Simulation summary

amorphous 1:4:1 indium-gallium-zinc oxide, Ga atom (bonded to 4 O at 1.85 to 1.89 Å), undefected host, quenched structure no. 3
functional: LAK on r2SCAN geometries
remark: such values missed their lab check; a learned potential made the glass
⁷¹Ga C_Q: 16.9 MHz

amorphous In-Ga-O with In:Ga = 2:1, Ga atom (bonded to 5 O; 2.36 Å from the defect) at an O vacancy with one H 4.1 Å away (charge -1; as H on metal; the missing O was bonded to 1 In and 2 Ga; the metals nearest to the vacant site are In at 1.6 Å, In at 1.6 Å, In at 2.9 Å, In at 3.2 Å and Ga at 3.5 Å)
functional: HSE06 on r2SCAN geometries
remark: such values missed their lab check; a learned potential made the glass; metals trap two of the electrons, and in HSE06 such forms are almost never as stable as charge +1
⁷¹Ga C_Q: 18.9 MHz

amorphous Ga-Zn oxide (Ga:Zn = 2:1), Ga atom (bonded to 5 O at 1.91 to 2.02 Å), defect-free, quenched sample 6
functional: r2SCAN with semicore states
remark: such values missed their lab check; a learned potential made the glass
⁷¹Ga C_Q: 27.7 MHz

amorphous Ga-Zn-O with Ga:Zn = 1:1, Ga atom (bonded to 4 O; 3.86 Å from the defect) at an O vacancy holding one H (charge +1; as H on metal; the missing O was bonded to 2 Ga and 2 Zn; nearest metals Ga at 1.8 Å, Ga at 2.1 Å, Zn at 2.4 Å, Zn at 2.4 Å and Zn at 3.5 Å)
functional: r2SCAN
remark: such values missed their lab check; a learned potential made the glass
⁷¹Ga C_Q: -23.8 MHz
asymmetry parameter η of the electric field gradient tensor: 0.49

Ga2O3 (amorphous), Ga atom (bonded to 4 O; 3.65 Å from the defect) at an O vacancy holding one H (charge +1; as H on metal; the missing O was bonded to 3 Ga; nearest metals Ga at 1.8 Å, Ga at 2.2 Å, Ga at 2.3 Å, Ga at 3.1 Å and Ga at 3.6 Å)
functional: HSE06 on r2SCAN geometries
remark: such values missed their lab check; a learned potential made the glass; the sign means little, as η is near 1
⁷¹Ga C_Q: 16.6 MHz

amorphous Ga-Zn oxide (Ga:Zn = 1:5), Ga atom (bonded to 5 O; 3.94 Å from the defect) at interstitial H (charge -1; as a hydroxyl; nearest metals Zn at 2.5 Å, Zn at 2.5 Å, Zn at 3.3 Å, Zn at 3.4 Å and Zn at 3.6 Å)
functional: HSE06 on r2SCAN geometries
remark: such values missed their lab check; a learned potential made the glass; it may ionize in a larger cell; metals trap two of the electrons, and in HSE06 such forms are almost never as stable as charge +1
⁷¹Ga C_Q: 8.9 MHz

amorphous In-Ga oxide (In:Ga = 1:5), Ga atom (bonded to 5 O at 1.87 to 2.18 Å), defect-free, quenched sample 4
functional: r2SCAN with semicore states
remark: such values missed their lab check; a learned potential made the glass
⁷¹Ga C_Q: -20.1 MHz

amorphous In-Ga-O with In:Ga = 1:2, Ga atom (bonded to 5 O; 3.95 Å from the defect) at interstitial H (charge -1; as H on metal; nearest metals In at 1.8 Å, In at 2.0 Å, Ga at 2.7 Å, Ga at 2.9 Å and Ga at 3.0 Å)
functional: r2SCAN
remark: such values missed their lab check; a learned potential made the glass; usually not the lowest form at this charge; the sign means little, as η is near 1
⁷¹Ga C_Q: 16.1 MHz
asymmetry parameter η of the electric field gradient tensor: 0.95

amorphous Ga-Zn oxide (Ga:Zn = 5:1), Ga atom (bonded to 4 O; 3.36 Å from the defect) at interstitial H (charge +1; as a hydroxyl; nearest metals Ga at 2.4 Å, Ga at 2.4 Å, Ga at 2.5 Å, Ga at 2.9 Å and Zn at 3.1 Å)
functional: HSE06 on r2SCAN geometries
remark: such values missed their lab check; a learned potential made the glass
⁷¹Ga C_Q: 27.4 MHz

amorphous In-Ga-Zn oxide (In:Ga:Zn = 1:2:1), Ga atom (bonded to 4 O; to 5 O without the defect; 2.36 Å from the defect) at interstitial H (charge -1; as a hydroxyl; nearest metals Ga at 2.4 Å, Ga at 2.4 Å, In at 2.8 Å, Ga at 2.9 Å and Ga at 3.0 Å)
functional: LAK on r2SCAN geometries
remark: such values missed their lab check; a learned potential made the glass; it may ionize in a larger cell; metals trap two of the electrons, and in HSE06 such forms are almost never as stable as charge +1; includes a lasting rearrangement of the glass
⁷¹Ga C_Q: 10.3 MHz

amorphous 3:1:2 indium-gallium-zinc oxide, Ga atom (with a share of the trapped electrons; neighbours O at 1.87, 1.97 and 2.01 Å; nearest metal Zn at 2.47 Å; 4.79 Å from the defect) at interstitial H (charge -1; as a hydroxyl; nearest metals Ga at 2.3 Å, Zn at 2.6 Å, In at 2.7 Å, Ga at 2.8 Å and In at 2.8 Å)
functional: LAK on r2SCAN geometries
remark: such values missed their lab check; a learned potential made the glass; it may ionize in a larger cell; metals trap two of the electrons, and in HSE06 such forms are almost never as stable as charge +1
⁷¹Ga C_Q: -28.6 MHz
asymmetry parameter η of the electric field gradient tensor: 0.40

amorphous In-Ga-O with In:Ga = 1:1, Ga atom (bonded to 4 O; 2.96 Å from the defect) at interstitial H (charge -1; as H on metal; nearest metals In at 1.8 Å, Ga at 2.9 Å, Ga at 3.0 Å, Ga at 3.2 Å and Ga at 3.3 Å)
functional: r2SCAN
remark: such values missed their lab check; a learned potential made the glass; usually not the lowest form at this charge
⁷¹Ga C_Q: 17.2 MHz
asymmetry parameter η of the electric field gradient tensor: 0.61

amorphous 3:2:1 indium-gallium-zinc oxide, Ga atom (bonded to 4 O; 3.13 Å from the defect) at an O vacancy with one H 2.9 Å away (charge -1; as H on metal; the missing O was bonded to 1 In, 1 Ga and 2 Zn; the metals nearest to the vacant site are Ga at 1.7 Å, In at 1.9 Å, Zn at 2.2 Å, Zn at 2.3 Å and In at 3.6 Å)
functional: HSE06 on r2SCAN geometries
remark: such values missed their lab check; a learned potential made the glass; it may ionize in a larger cell; metals trap two of the electrons, and in HSE06 such forms are almost never as stable as charge +1; the sign means little, as η is near 1
⁷¹Ga C_Q: 16.3 MHz

amorphous In-Ga-Zn oxide (In:Ga:Zn = 5:1:3), Ga atom (bonded to 4 O; 3.71 Å from the defect) at an O vacancy holding one H (charge +1; as H on metal; the missing O was bonded to 4 In; nearest metals In at 2.0 Å, In at 2.0 Å, In at 2.3 Å, In at 3.6 Å and In at 3.6 Å)
functional: r2SCAN
remark: such values missed their lab check; a learned potential made the glass
⁷¹Ga C_Q: -15.9 MHz
asymmetry parameter η of the electric field gradient tensor: 0.61

amorphous 3:1:1 indium-gallium-zinc oxide, Ga atom (with a share of the trapped electrons; neighbours O at 1.88, 1.89 and 2.01 Å; nearest metal In at 2.80 Å; 1.45 Å from the defect) at an O vacancy (charge 0; the missing O was bonded to 2 In, 1 Ga and 1 Zn; nearest metals Ga at 1.4 Å, In at 2.0 Å, In at 2.2 Å, Zn at 2.6 Å and Ga at 3.2 Å)
functional: HSE06 on r2SCAN geometries
remark: such values missed their lab check; a learned potential made the glass; it may ionize in a larger cell
⁷¹Ga C_Q: 22.6 MHz
asymmetry parameter η of the electric field gradient tensor: 0.80

amorphous 2:3:1 indium-gallium-zinc oxide, Ga atom (bonded to 4 O; to 5 O without the defect; 2.49 Å from the defect) at an O vacancy holding two H (charge 0; as two H on metals; the missing O was bonded to 2 In and 2 Ga; nearest metals Ga at 2.2 Å, In at 2.3 Å, In at 2.4 Å, Ga at 2.5 Å and In at 3.4 Å)
functional: LAK on r2SCAN geometries
remark: such values missed their lab check; a learned potential made the glass; the sign means little, as η is near 1
⁷¹Ga C_Q: 14.4 MHz

amorphous In-Ga-Zn oxide (In:Ga:Zn = 1:1:2), Ga atom (bonded to 4 O; 3.73 Å from the defect) (the higher in coupling of 2 such) at an O vacancy with one H 4.8 Å away (charge -1; as H on metal; the missing O was bonded to 1 In and 2 Zn; the metals nearest to the vacant site are In at 1.4 Å, Zn at 2.0 Å, Zn at 2.5 Å, Zn at 3.1 Å and Zn at 3.3 Å)
functional: HSE06 on r2SCAN geometries
remark: such values missed their lab check; a learned potential made the glass; metals trap two of the electrons, and in HSE06 such forms are almost never as stable as charge +1; the sign means little, as η is near 1
⁷¹Ga C_Q: 12.0 MHz

amorphous 2:1:2 indium-gallium-zinc oxide, Ga atom (bonded to 4 O; 3.50 Å from the defect) at interstitial H (charge -1; as a hydroxyl; nearest metals Zn at 2.3 Å, Zn at 2.4 Å, In at 2.4 Å, Zn at 2.5 Å and Ga at 3.3 Å)
functional: r2SCAN
remark: such values missed their lab check; a learned potential made the glass; it may ionize in a larger cell; metals trap two of the electrons, and in HSE06 such forms are almost never as stable as charge +1
⁷¹Ga C_Q: -11.1 MHz
asymmetry parameter η of the electric field gradient tensor: 0.32

amorphous Ga-Zn-O with Ga:Zn = 1:2, Ga atom (bonded to 4 O; 3.21 Å from the defect) at an O vacancy holding two H (charge 0; as two H on metals; the missing O was bonded to 1 Ga and 3 Zn; nearest metals Zn at 2.0 Å, Ga at 2.2 Å, Zn at 2.3 Å, Zn at 2.3 Å and Ga at 3.3 Å)
functional: r2SCAN
remark: such values missed their lab check; a learned potential made the glass
⁷¹Ga C_Q: -3.0 MHz
asymmetry parameter η of the electric field gradient tensor: 0.60

reduced-density amorphous InGaZnO4 (ρ = 5.53 g cm⁻³), Ga atom (bonded to 4 O; 3.04 Å from the defect) at an O vacancy with one H 3.2 Å away (charge -1; as H on metal; the missing O was bonded to 3 In and 1 Ga; the metals nearest to the vacant site are Zn at 1.4 Å, In at 1.8 Å, In at 2.3 Å, Ga at 3.0 Å and Ga at 3.5 Å)
functional: LAK on r2SCAN geometries
remark: such values missed their lab check; a learned potential made the glass; metals trap two of the electrons, and in HSE06 such forms are almost never as stable as charge +1; includes a lasting rearrangement of the glass
⁷¹Ga C_Q: -7.1 MHz

amorphous In-Ga oxide (In:Ga = 3:1), Ga atom (bonded to 4 O; 3.77 Å from the defect) at an O vacancy holding one H (charge -1; as H on metal; the missing O was bonded to 2 In and 2 Ga; nearest metals Ga at 1.8 Å, In at 2.3 Å, In at 2.6 Å, Ga at 3.4 Å and Ga at 3.5 Å)
functional: r2SCAN
remark: such values missed their lab check; a learned potential made the glass; the structure isn't a minimum in HSE06; it may ionize in a larger cell; metals trap two of the electrons, and in HSE06 such forms are almost never as stable as charge +1; includes a lasting rearrangement of the glass
⁷¹Ga C_Q: -10.7 MHz
asymmetry parameter η of the electric field gradient tensor: 0.74